tetragonal Ga2GeTe4 (I-4) was studied in r²SCAN and r²SCAN+rVV10, where its highest polar longitudinal optical phonon frequency equals 215 cm⁻¹.

Within DFT (r2SCAN), orthorhombic AgB3O5 (Pna2_1) is found to have an αe of 2.73, a polaronic binding energy of a conduction electron of 183 meV, an electron polaron effective mass of 1.6 m₀, a Fröhlich coupling constant α for holes of 11.5 and a mean polar LO phonon energy of 64 meV.

Within r²SCAN + SOC, 4H-zinc(II) selenide is found to have a S_undoped(900 K) of -748 μV/K.

Within DFT (r2SCAN), cubic Y4PdAl (F-43m) is found to have a superconducting gap Δ of 0.16 meV, a spread in the pairing gap Δ of 14 %, a London penetration length of 150 nm, a ξ of 150 nm, a renormalized Sommerfeld coefficient γ0(1 + λep) of 19 mJ/(K² mol of formula units) and a D(EF) including both spins of 0.87 per eV per atom.

FeSnF6 (P-1) (at 300 K) was studied in r²SCAN+U, where its lattice thermal conductivity equals 4.0 W/m-K, its κL (isotopically pure) equals 4.0 W/m-K, its lattice thermal conductivity at a crystallite size of 100 nm equals 3.4 W/m-K, its phonon thermal diffusivity Dph equals 1.6 mm²/s, its heat capacity at constant volume (Cv) equals 2.54 MJ/(m³ K) and its heat-capacity-weighted anharmonic phonon linewidth as a percentage of frequency equals 3.9.

triclinic YZr5O12 (P1) was studied in DFT (r2SCAN), where its mean on-site interatomic force constant (IFC) for Y equals 221 N/m, its mean on-site interatomic force constant (IFC) for Zr equals 323 N/m and its mean on-site interatomic force constant (IFC) for O equals 197 N/m.

Ca3Mg2Cu2As4 (P-3m1) (at 600 K) was studied in DFT (r2SCAN), where its a-axis lattice thermal conductivity of a single 100 nm grain equals 2.0 W/m-K, its phonon thermal conductivity in the b direction inside one 100 nm grain equals 2.0 W/m-K and its lattice contribution to the thermal conductivity along c within one grain of size 100 nm equals 0.98 W/m-K.

In the lab, MgS (rock salt, Fm-3m) shows a static permittivity of 11. wurtzite magnesium sulphide was studied in DFT (r2SCAN), where its εs equals 6.3.